Simulation summary

1. rhombohedral Sc<sub>2</sub>FeVO<sub>6</sub> [#146], (0001)-plane biaxial strain: -1.6%: hybrid DFT (HSE06) net magnetization 0.7 Bohr magnetons per atom
2. TiPtGe [P-43m]: DFT (r2SCAN) V/N 18 Å3/atom
3. LiPtSn [F-43m]: AM05 electronic DOS in a window of about ±0.2 eV centered on the Fermi energy 0.463 states/eV per atom, mean magnitude of the group velocity on the Fermi surface 8.410 10⁵ m/s
4. tetragonal CrAu<sub>6</sub>In [#123], ferromagnetic configuration: DFT (r2SCAN) formation energy -0.1 eV atom⁻¹
5. Ta2VRu3 [P63/mmc]: DFT (r2SCAN) V/N 15 Å3/atom
6. Cd7Se6Te [C2/m]: DFT (r2SCAN) V/N 24 Å3/atom
7. bct tin [#139]: DFT (PBEsol) single-crystal elastic constant C13 53.10 GPa, single-crystal elastic constant C33 77.43 GPa, single-crystal elastic constant C44 14.08 GPa, ν<sub>H</sub> 0.391, longitudinal acoustic velocity (polycrystalline average) 3.129 km s⁻¹, polycrystalline transverse sound velocity 1.323 km s⁻¹ [experimental value: Sn (I41/amd): longitudinal speed of sound = 3380 m/s (293 K), transverse speed of sound = 1670 m/s (298 K, rolled); Sn (beta (white tin), I41/amd): Poisson's ratio = 0.33]
8. cubic ReNiSn [#215]: DFT (PBEsol) V/N 16 Å3/atom
9. rhombohedral CoPd<sub>5</sub> [#155], at a pressure of 3 GPa: rSCAN net magnetization 0.7 Bohr magnetons per atom
10. orthorhombic cobalt phosphosulfide [#29]: DFT (r2SCAN) calculated band gap 1.4 eV [experimental value: CoPS (pyrite-type derivative, tetragonal): band gap = 0.4 eV (298 K)]
11. triclinic HfZr<sub>2</sub>S<sub>5</sub>Te [#1], (001)-plane biaxial strain: +1%: r2SCAN+D3(BJ) calculated band gap 1.0 eV
12. monoclinic NaBiZr<sub>2</sub>O<sub>6</sub> [#12]: MACE-MPA-0 (machine-learned potential) Voigt–Reuss–Hill shear modulus 30.56 GPa, polycrystalline Young's modulus (Hill) 77.28 GPa, ν<sub>H</sub> 0.264, longitudinal acoustic velocity (polycrystalline average) 4.475 km s⁻¹, polycrystalline transverse sound velocity 2.533 km s⁻¹, elastic Debye temperature θ<sub>D</sub> 321.2 K
13. SnZrSe2Te2 [Cm]: r2SCAN+D3(BJ) V/N 30 Å3/atom
14. rock-salt zinc telluride: PET-OMAD-S (machine-learned potential) formation energy -0.2 eV atom⁻¹ [experimental value: ZnTe (zincblende, F-43m): formation enthalpy = -120.5 kJ/mol (298 K)]
15. Sb2RuFeO6 [Cm], -1.5% uniaxial strain along [100]: CHGNet 0.3.0 (machine-learned potential) (remark: doubtful: it relaxed to a cell whose proportions differ from the given one's by over 8%) V/N 15 Å3/atom
16. tetragonal magnesium germanium arsenide [#122], (100)-plane biaxial strain: +1.2%: DFT (r2SCAN) conduction-band effective mass 0.10 m_0